{"formula": "SrCr2SnO6", "sg": "R3", "xc": "r2SCAN+U", "n(Cr 3d) per atom summed over filled states": 4.1, "occupied Cr 3d band center relative to the valence band maximum [eV]": -2.26, "n(Sn 5s) per atom summed over filled states": 0.7, "occupied Sn 5s band center relative to the valence band maximum [eV]": -6.90, "n(Sn 5p) per atom summed over filled states": 0.9, "occupied Sn 5p band center relative to the valence band maximum [eV]": -4.57}
{"formula": "Ga2GeO5", "sg": "Pnnm", "xc": "r²SCAN", "hole effective mass along the b axis [mₑ]": 3.0, "a-axis hole effective mass [mₑ]": 6.2, "m_h* along c [mₑ]": 17}
{"formula": "Zr3Ni4Si4", "sg": "Immm", "xc": "r²SCAN", "stiffness matrix element C11 [GPa]": 323, "stiffness matrix element C12 [GPa]": 122, "stiffness matrix element C13 [GPa]": 105, "stiffness matrix element C22 [GPa]": 310, "stiffness matrix element C23 [GPa]": 92.7, "stiffness matrix element C33 [GPa]": 355}
{"formula": "Rb2HAsO4·2H2O", "sg": "P21/c", "xc": "r²SCAN", "energy above hull (E_hull) [meV per atom]": 0.0, "cohesive energy of the solid [eV per atom]": 3.79, "ρ_calc [g cm⁻³]": 3.14}
{"formula": "Fr2EuBr4", "sg": "I4/mmm", "xc": "r2SCAN+rVV10", "atomic volume [A^3/atom]": 44}
{"formula": "Sr2Ga2Sn3", "sg": "C2/m", "case": "119Sn Mössbauer spectroscopy", "xc": "r²SCAN", "mean isomer shift δ with respect to CaSnO3 or SnO2 [mm/s]": 2.32}
{"formula": "Ca3TeO6", "sg": "R-3", "xc": "HSE", "calculated smallest direct band-gap energy E_g,dir [eV]": 5.26, "calculated band gap with SOC [eV]": 4.96, "calculated min. direct gap (incl. SOC) [eV]": 5.27}
{"formula": "C14H16Cl2N4O4", "sg": "C2/c", "xc": "r2SCAN+rVV10", "n(N 2p) per atom summed over filled states": 3.5, "occupied N 2p band center relative to the valence band maximum [eV]": -6.10, "n(Cl 3p) per atom summed over filled states": 5.7, "occupied Cl 3p band center relative to the valence band maximum [eV]": -0.64}